BaPbZr2O6 (R3) was studied in HSE06 hybrid DFT, where its magnetic moment equals 0.00 μ_B/atom.
LiAgGa2S4 (I-4) was studied in r2SCAN meta-GGA, where its magnetic moment equals 0.00 μ_B/atom.
Ni2P2O7 (C2/m) was studied in r2SCAN meta-GGA, where its magnetic moment equals 0.00 μ_B/atom.
Within r2SCAN meta-GGA, CsBa$_3$Ge$_{24}$ (Fm$\bar{3}$m) is found to have a magnetic moment of 0.00 μ_B/atom.
Within r2SCAN+U, VWO4 (Cmmm) is found to have a magnetic moment of 0.50 μ_B/atom.
Co$_4$Be (P$\bar{3}$m1) was studied in r2SCAN meta-GGA, where its magnetic moment equals 0.00 μ_B/atom.
CsK$_2$Au$_3$As$_2$ (R$\bar{3}$m) was studied in r2SCAN+rVV10, where its magnetic moment equals 0.00 μ_B/atom.
Li$_2$MnOS (I2$_1$2$_1$2$_1$) was studied in r2SCAN meta-GGA, where its magnetic moment equals 0.00 μ_B/atom.
Within r2SCAN+rVV10, SmTaO$_4$ (Cmc2$_1$) (remark: 4f moments left out) is found to have a magnetic moment of 0.00 μ_B/atom.
Within r2SCAN meta-GGA, Ti$_2$Rh$_4$GaSb (P4/mmm) is found to have a magnetic moment of 0.00 μ_B/atom.
AlGe$_2$O$_5$(OH) (Pmn2$_1$) was studied in r2SCAN meta-GGA, where its magnetic moment equals 0.00 μ_B/atom.
Within r2SCAN+rVV10, Na$_3$InS$_3$ (C2/c) is found to have a magnetic moment of 0.00 μ_B/atom.
AgPdMoCl6 (P312) was studied in r2SCAN+U+rVV10, where its magnetic moment equals 0.00 μ_B/atom.
Within DFT (PBE), BaPd2Sb2 (I4/mmm) is found to have a magnetic moment of 0.00 μ_B/atom.
Within r2SCAN+rVV10, KCd$_4$Sb$_3$ (R$\bar{3}$m) is found to have a magnetic moment of 0.00 μ_B/atom.
Within r2SCAN meta-GGA, Ca$_5$Rh$_9$Pb$_2$B$_2$ (P$\bar{6}$m2) is found to have a magnetic moment of 0.00 μ_B/atom.